Calculated properties

crystal, symmetry, system, theory, "bond distance r_W–S (bond with the largest elongation, ε_tensile = 0%) [angstrom]", "bond distance r_W–S (bond with the largest elongation, ε_tensile = 1%) [angstrom]", "bond distance r_W–S (bond with the largest elongation, ε_tensile = 2.5%) [angstrom]", "bond distance r_W–S (bond with the largest elongation, ε_tensile = 5%) [angstrom]", "bond distance r_W–S (bond with the largest elongation, ε_tensile = 7.5%) [angstrom]", "bond distance r_W–S (bond with the largest elongation, ε_tensile = 8.8%) [angstrom]"
WS2, P63/mmc, "2H polytype, in tension along [0001], other stresses relaxed", r2SCAN+rVV10, 2.406, 2.407, 2.407, 2.407, 2.408, 2.408